Computed values

GdNi₄In [#216], lattice parameters set to UNi₄In values by MGGAC -> density of electronic states g(E) within roughly 0.2 eV on either side of the Fermi level 0.630 states/eV per atom, electron spin polarization in an energy window around EF 21.81 %, largest local spin magnetic moment μ_spin 6.898 μB
Mg₃CdHf₄Ni₆ [#6] by GGA-PBEsol (remark: doubtful: the average over energy may be far from the value at the Fermi level itself, and can even change the other way) -> density of electronic states g(E) within roughly 0.4 eV on either side of the Fermi level 0.686 states/eV per atom